First-principles data

* B-tantalum pentoxide, Ga at the Ta position: hybrid DFT (HSE06) (remark: a charge may not be stable) emission bandwidth at 300 K for electron capture by a center of charge -1 0.82 eV
* 4H-silicon carbide, Be at the C position, Wyckoff 2a site, 4-fold coordinated by Si, mean neighbour distance 1.89 Å: hybrid DFT (HSE06) luminescence band width at 300 K for capture of a hole by the defect with charge -1 0.45 eV
* monoclinic HfO2 [P21/c], H on O's site, on the 4e site with 3 Hf + 1 O neighbours at a mean 2.19 Å: DD-RSH-CAM (remark: a charge may not be stable; this method missed its lab check on levels) luminescence band width at 300 K for capture of a hole by the defect with charge 0 0.67 eV
* 2H-tungsten diselenide, Ag at the W position: hybrid DFT (HSE06) (remark: a lower state may be missing) emission bandwidth at 300 K for electron capture by a center of charge 0 0.18 eV
* Si2ON2 [Cmc21], Pt on Si's site: DD-RSH-CAM emission bandwidth at 300 K for electron capture by a center of charge 0 0.74 eV
* wurtzite aluminum nitride, Ar interstitial: hybrid DFT (HSE06) (remark: the carriers may be the host's own; a lower state may be missing; not converged with the cell's size; this method missed its lab check on levels) emission bandwidth at 300 K for electron capture by a center of charge +1 0.77 eV
* YAG (YAG) [Ia-3d], Mo interstitial: hybrid DFT (HSE06) (remark: a lower state may be missing; this method missed its lab check on levels) emission bandwidth at 300 K for electron capture by a center of charge +4 0.76 eV
* zinc blende indium phosphide, Ir at the In position: DD-RSH-CAM luminescence band width at 300 K for capture of a hole by the defect with charge 0 0.29 eV
* zirconia [Pca21], Re at the Zr position: hybrid DFT (HSE06) luminescence band width at 300 K for capture of a hole by the defect with charge 0 0.73 eV
* tetragonal BaTiO3 [P4mm], La on Ba's site: DD-RSH-CAM (remark: the perfect host is probably unstable at 0 K; this method missed its lab check on levels) luminescence band width at 300 K for capture of a hole by the defect with charge 0 0.75 eV
* rhombohedral YOF [R-3m], interstitial Ru: DD-RSH-CAM (remark: a lower state may be missing; this method missed its lab check on levels) luminescence band width at 300 K for capture of a hole by the defect with charge +1 0.81 eV
* GeAsSe [Pnna], H on Se's site: hybrid DFT (HSE06) (remark: a charge may not be stable; this method missed its lab check on levels) emission bandwidth at 300 K for electron capture by a center of charge +1 0.46 eV
* Si2CN4 [Aea2], In on Si's site: hybrid DFT (HSE06) (remark: not checked against measurements) emission bandwidth at 300 K for electron capture by a center of charge 0 0.75 eV
* B3 aluminum phosphide, Ge at the P position: hybrid DFT (HSE06) (remark: not checked against measurements) emission bandwidth at 300 K for electron capture by a center of charge 0 0.38 eV
* hexagonal gallium nitride, Mo at the Ga position: hybrid DFT (HSE06) emission bandwidth at 300 K for electron capture by a center of charge +2 0.56 eV
* cubic yttrium oxide, Ru interstitial: DD-RSH-CAM (remark: a lower state may be missing; this method missed its lab check on levels) emission bandwidth at 300 K for electron capture by a center of charge +3 0.65 eV
* ferroelectric lithium niobate, Cl at the O position: DD-RSH-CAM (remark: this method missed its lab check on levels) luminescence band width at 300 K for capture of a hole by the defect with charge 0 0.75 eV
* 2H-WS2 [P63/mmc], F on S's site: hybrid DFT (HSE06) (remark: this method missed its lab check on levels) emission bandwidth at 300 K for electron capture by a center of charge +1 0.40 eV
* zinc-blende AlAs [F-43m], P on Al's site: hybrid DFT (HSE06) luminescence band width at 300 K for capture of a hole by the defect with charge 0 0.27 eV
* alpha-quartz SiO2 [P3221], Ir on Si's site: hybrid DFT (HSE06) luminescence band width at 300 K for capture of a hole by the defect with charge -1 0.76 eV
* Al7InN8 [Cm], Si at the N position, ordered alloy, Wyckoff position 2a, coordinated by 4 Al at an average distance of 1.94 Å: DD-RSH-CAM (remark: this method missed its lab check on levels) luminescence band width at 300 K for capture of a hole by the defect with charge -1 0.54 eV
* cassiterite (tin dioxide), Ni interstitial: DD-RSH-CAM (remark: a lower state may be missing; this method missed its lab check on levels) emission bandwidth at 300 K for electron capture by a center of charge +3 0.78 eV
* zinc blende ZnS [F-43m], As at the S position: hybrid DFT (HSE06) (remark: not checked against measurements) emission bandwidth at 300 K for electron capture by a center of charge 0 0.40 eV
* wurtzite beryllium oxide, Y at the Be position: DD-RSH-CAM (remark: the carriers may be the host's own; this method missed its lab check on levels) luminescence band width at 300 K for capture of a hole by the defect with charge 0 0.83 eV
* cubic diamond (carbon), Mn interstitial: DD-RSH-CAM (remark: a lower state may be missing; this method missed its lab check on levels) luminescence band width at 300 K for capture of a hole by the defect with charge -1 0.37 eV
* alpha-silicon nitride [P31c], Be at the Si position, Wyckoff position 6c, coordinated by 4 N at an average distance of 1.73 Å: DD-RSH-CAM emission bandwidth at 300 K for electron capture by a center of charge -1 0.75 eV
* rutile titanium dioxide, Sr at the Ti position: DD-RSH-CAM emission bandwidth at 300 K for electron capture by a center of charge -1 0.77 eV
* magnesium aluminate spinel [Fd-3m], Be at the Al position: hybrid DFT (HSE06) (remark: a lower state may be missing; not checked against measurements) emission bandwidth at 300 K for electron capture by a center of charge 0 0.81 eV
* LiNbO3-type lithium tantalate, Zn interstitial: DD-RSH-CAM (remark: a lower state may be missing; the guest may have taken a host atom's site; this method missed its lab check on levels) luminescence band width at 300 K for capture of a hole by the defect with charge +1 0.70 eV
* 3R-MoS2 [R3m], Sn on S's site, on the 3a site with 3 Mo neighbours at a mean 2.40 Å: DD-RSH-CAM emission bandwidth at 300 K for electron capture by a center of charge 0 0.17 eV
* CuAu-ordered GaAlAs2 [P-4m2], Pb on Ga's site, an ordered alloy: DD-RSH-CAM (remark: this method missed its lab check on levels) luminescence band width at 300 K for capture of a hole by the defect with charge 0 0.25 eV
* cadmoselite (cadmium selenide), W interstitial: DD-RSH-CAM (remark: a lower state may be missing; this method missed its lab check on levels) luminescence band width at 300 K for capture of a hole by the defect with charge +2 0.43 eV